Within r2SCAN+rVV10, a surface Co atom (bonded to 9 Co, and to Mg of the adsorbate; level with the adsorbate-free surface's top heavy atom; one of 3 alike) beside reacted MgCp2 (split into C5H5Mg (on Co) and C5H5 (on Co)) on bare Co(0001) slab (surface concentration Γ = 1.19 nm⁻²) (remark: other products may be lower) is found to have a length of the shortest cobalt–cobalt bond of 2.38 Å, a longest Co-Co bond distance of 2.47 Å and a length of the Co-Mg bond to the adsorbed species of 2.65 Å.